{"formula": "Bi2Ga2InP", "sg": "I-4m2", "xc": "GGA-PBEsol", "energy of formation [eV/atom]": 0.0}
{"formula": "Ta2Nb3P5", "sg": "Immm", "xc": "GGA-PBEsol", "energy of formation [eV/atom]": -0.6}
{"formula": "HfN6V2Zr3", "sg": "P-3m1", "xc": "GGA-PBEsol", "remark": "doubtful", "energy of formation [eV/atom]": -1.4}
{"formula": "Sr2NbAuO6", "sg": "Fm-3m", "xc": "MS2", "remark": "doubtful: it includes the strain energy of another functional's geometry", "energy of formation [eV/atom]": -2.1}
{"formula": "B2MgO6Zr", "sg": "R-3", "xc": "GGA-PBEsol", "energy of formation [eV/atom]": -2.9}
{"formula": "Sn6SiC5", "sg": "Cm", "xc": "PET-OMAD-S (machine-learned potential)", "energy of formation [eV/atom]": 0.9}
{"formula": "HfGeNb2O8", "sg": "Pmm2", "xc": "r²SCAN+rVV10", "energy of formation [eV/atom]": -2.6}
{"formula": "Yb2SO", "sg": "P4/mmm", "xc": "GGA-PBE", "remark": "doubtful", "energy of formation [eV/atom]": -2.3}
{"formula": "w-indium mononitride", "xc": "PET-OMat-S (machine-learned potential)", "energy of formation [eV/atom]": 0.0, "lab value": "formation enthalpy -4.8 kcal/mol (298 K)"}
{"formula": "ordered Ag2Se0.25S0.75", "sg": "Pm-3m", "xc": "AM05", "energy of formation [eV/atom]": 0.0}
{"formula": "cadmium(II) selenide", "sg": "Fm-3m", "case": "input space group Pnma, No. 62", "xc": "PBE+D3(BJ)", "energy of formation [eV/atom]": -0.5, "lab value": "CdSe (α, P63mc): formation enthalpy -143.1 kJ/mol (298.15 K, selected value from second and third law evaluations, vapour pressure and EMF)"}
{"formula": "GeMn4Ni", "sg": "P4/mcc", "xc": "GGA-PBE", "energy of formation [eV/atom]": 0.2}
{"formula": "CsLiMnO3", "sg": "Cmcm", "xc": "PBE+U", "energy of formation [eV/atom]": -1.9}
{"formula": "AlGaIn4N6", "sg": "P3m1", "xc": "PET-MAD-S 1.6 (machine-learned potential)", "energy of formation [eV/atom]": -0.4}
{"formula": "TiMoPt4", "sg": "F-43m", "xc": "LAK", "remark": "doubtful: it includes the strain energy of another functional's geometry", "energy of formation [eV/atom]": -0.2}
{"formula": "B3N2As", "sg": "Imm2", "xc": "rev-vdW-DF2", "energy of formation [eV/atom]": -0.3}
{"formula": "CuKO3Y", "sg": "Imm2", "xc": "revPBE", "remark": "doubtful: it includes the strain energy of another functional's geometry", "energy of formation [eV/atom]": -1.7}
{"formula": "Al4N3P", "sg": "P3m1", "xc": "DFT-LDA", "remark": "doubtful: it includes the strain energy of another functional's geometry", "energy of formation [eV/atom]": -0.8}
{"formula": "alpha-cristobalite silicon(IV) oxide", "sg": "P41212", "xc": "GGA-PBE", "energy of formation [eV/atom]": -2.8, "lab value": "formation enthalpy -3.142 eV/atom (α-cristobalite, 298 K)"}
{"formula": "O4TiV", "sg": "Pmn21", "xc": "SCAN", "remark": "doubtful: it includes the strain energy of another functional's geometry", "energy of formation [eV/atom]": -3.0}
{"formula": "cubic CaNbO3", "xc": "GGA-PBE", "energy of formation [eV/atom]": -2.7}
{"formula": "Co3GeIrSi3", "sg": "Pm", "xc": "GGA-PBEsol", "energy of formation [eV/atom]": -0.6}
{"formula": "InN3ScY", "sg": "Imm2", "xc": "r2SCAN meta-GGA", "remark": "doubtful: it includes the strain energy of another functional's geometry", "energy of formation [eV/atom]": -1.3}
{"formula": "CoPdRuSi6", "sg": "Imm2", "xc": "AM05", "remark": "doubtful: it includes the strain energy of another functional's geometry", "energy of formation [eV/atom]": -0.5}
{"formula": "Fe2O8Sb2Sr2Zn", "sg": "I4/mmm", "xc": "PBE+D3(BJ)", "energy of formation [eV/atom]": -1.6}
{"formula": "Lu4O9Y2", "sg": "R3", "xc": "GGA-PBEsol", "energy of formation [eV/atom]": -3.6}
{"formula": "Al2BaO6Ti", "sg": "P4/mmm", "xc": "SCAN", "energy of formation [eV/atom]": -2.9}
{"formula": "HfWO5", "sg": "Pmn21", "xc": "GGA-PBE", "remark": "doubtful: it includes the strain energy of another functional's geometry", "energy of formation [eV/atom]": -2.6}
{"formula": "AsCd2RbSe", "sg": "I-4m2", "xc": "SCAN", "remark": "doubtful: it includes the strain energy of another functional's geometry", "energy of formation [eV/atom]": -0.5}
{"formula": "ClCo2N", "sg": "P3m1", "xc": "r2SCAN meta-GGA", "remark": "doubtful: it includes the strain energy of another functional's geometry", "energy of formation [eV/atom]": -0.1}
{"formula": "ordered WS1.2Se0.8", "sg": "Cm", "xc": "PBE+D3(BJ)", "energy of formation [eV/atom]": -0.8}
{"formula": "ordered GaTe0.5S0.5", "sg": "P4/mmm", "xc": "MACE-MPA-0 (machine-learned potential)", "energy of formation [eV/atom]": 0.0}